DFT results

formula & symmetry & case & theory & remark & result & lab value \\
\hline
LaNiIn(10-10) surface & P-62m & 12.8 Å thin film & HSE06 & - & work function 2.72 eV & - \\
W₃MoSi₈ & Cmmm & Ge at the Si position (Ge(Si)) (next to 1 Mo, 5 Si and 4 W), doped with 12.5% germanium & r²SCAN & - & density of states within about 0.4 eV of the Fermi level 0.113 states/eV per atom & - \\
Sr₂MgRhO₆(100) surface & I4/m & 8.3 Å thin film & HSE06 & not the ground state & largest spin moment on one atom 1.121 μB & - \\
SrMnF6 & R-3m & - & GGA-PBEsol & - & largest spin moment on one atom 2.689 μB; magnetocrystalline anisotropy (positive for an easy axis) -0.009 meV/atom; magnetocrystalline anisotropy per volume (positive for an easy axis) -0.123 MJ/m³; orbital moment of the most magnetic element -0.021 μB & - \\
RhPdCuIn & F-43m & - & LDA & - & density of states within about 0.4 eV of the Fermi level 0.334 states/eV per atom & - \\
ilmenite-type LiNbO3 & R-3 & Si substituting for O, 1 in 24 & LDA & - & theoretical widest gap near the Fermi level 2.190 eV; theoretical gap between filled and empty levels 0.838 eV & undoped LiNbO3 (R3c): band gap 4.0 eV (approximate value) \\
TiSb₂P₂ & Amm2 & - & SevenNet-0 (machine-learned potential) & doubtful: it relaxed to a cell whose proportions differ from the given one's by over 8% & formation energy -0.27 eV/atom & - \\
Ti₃IrO & I4/mcm & In at the Ir position (In(Ir)), 1/8 substitution & r²SCAN & - & lattice constant a 5.695 Å; lattice constant c 8.379 Å; mean distance from the doped site to its 8 nearest neighbours 2.888 Å; change in volume per atom 1.116 % & - \\
PdTe2 & Pa-3 & - & SCAN & - & theoretical gap between filled and empty levels 0.000 eV & - \\
BeGaAlTe4 & I-4 & neutral Al-on-Ga antisite, 35-atom cell, from the pure elements & r²SCAN & - & formation energy -0.36 eV & - \\
MgCdZn₄O₆ & - & thin (100)-oriented layer, thickness ≈ 13 Å, indexed as {001} in the underlying tetragonal cell, Sn substituted for the outermost Zn & r²SCAN & - & ionization energy 5.31 eV & - \\
Hf₂Ta₃(001) surface & C2/m & 11.6 Å thin film & r²SCAN & - & surface energy 2.27 J/m2 & - \\
HgTe & P3221 & - & GGA-PBEsol & - & lattice constant a 4.511 Å; lattice constant c 10.16 Å & - \\
Mg₂In₅Bi(100) surface & Pbam & 6.8 Å thin film & HSE06 & doubtful: the cells may differ in a second way, such as a distortion that only some of them made, so their differences needn't come from the stated change & work function 4.12 eV & - \\
BSi₂P & I-42d & - & mBEEF & doubtful & mean electron effective mass 0.31 m_e & - \\
Ca₃Ir₂Ga & R-3c & - & r²SCAN & - & lattice constant a 8.383 Å; lattice constant c 14.55 Å & - \\